formula; symmetry; functional; result
rhombohedral Ba4N2ClI; #166; r2SCAN; hole mass (harmonic mean over directions) 1.697 m_e
Y2PdAg; Amm2; PBEsol; volume 22.6 Å³/atom